{"compound": "T-phase (P42/nmc) Hf0.5Zr0.5O2 (112) film with 4 layers of metal ions and vacuum on both sides", "system": "indexed on a 3.6 × 3.6 × 5.2 Å cell, Hf and Zr in alternate planes, bare", "method": "r2SCAN+rVV10", "remark": "not checked against measurements", "energy of the crystal that it was cut from relative to the bulk monoclinic (P21/c) phase [meV per cation]": 94.9}
{"compound": "polar o-phase (Pca21) ZrO2 (001) film with 6 layers of metal ions and vacuum on both sides", "system": "polar axis c, with 2 HCl taken up on each face per 27 Å² cell, faces named by its polarization as cut", "method": "r2SCAN on r2SCAN+rVV10 geometries", "remark": "not checked against measurements", "energy of the crystal that it was cut from relative to the bulk monoclinic (P21/c) phase [meV per cation]": 50.0}
{"compound": "polar o-phase (Pca21) HfO2 (101) film with 8 layers of metal ions and vacuum on both sides", "system": "polar axis c, 1×2 cell, with 1 × (OH⁻ added on the positive face and H⁺ added on the negative face) per 73 Å² cell", "method": "one-shot HSE06 on r2SCAN+rVV10 orbitals and geometries", "remark": "not checked against measurements", "energy of the crystal that it was cut from relative to the bulk monoclinic (P21/c) phase [meV per cation]": 71.9}